Simulation summary

bare W(110), C atom (bonded to 2 H and 2 C; one of 2 alike) of intact adsorbed 3-hexyne, coverage 0.88 per nm²
functional: r2SCAN on r2SCAN+rVV10 geometries
C Bader charge (ground state): -0.01 e
final-state partial charge on C from Bader analysis, including the charge of the core hole: -1.06 e
Bader electron gain ΔN of the adsorbate in response to core ionization (overestimates the transferred charge): 0.61

clean TiN(100), C atom (in C3H7Cl2Si; bonded to 2 H and 2 C) of reacted Si(nPr)Cl3 (split into C3H7Cl2Si (on Ti) and Cl (on Ti)), surface coverage 0.86 nm⁻²
functional: r2SCAN on r2SCAN+rVV10 geometries
remark: other products may be lower
C Bader charge (ground state): 0.00 e